Calculated properties

| Crystal | Space group | Functional | Optical dielectric constant | Lowest zone-centre optical mode frequency [1/cm] | Highest optical phonon frequency for q → 0 including the nonanalytic term [1/cm] |
|---|---|---|---|---|---|
| ZrTi3O8 | P2/c, monoclinic | HSE | 5.48 | 106 | 889 |